DFT results

| crystal | system | theory | remark | ⁷¹Ga quadrupole coupling constant (C_Q) [MHz] |
|---|---|---|---|---|
| InGaZnO4 (amorphous, quench rate = 270 K/ps) | Ga atom (bonded to 5 O; 3.43 Å from the defect) at interstitial H (charge -1; as a hydroxyl; nearest metals Zn at 2.4 Å, Ga at 2.4 Å, Ga at 2.8 Å, Ga at 3.4 Å and Ga at 3.6 Å) | HSE06 on r2SCAN geometries | such values missed their lab check; a learned potential made the glass; metals trap two of the electrons, and in HSE06 such forms are almost never as stable as charge +1; includes a lasting rearrangement of the glass | 16.7 |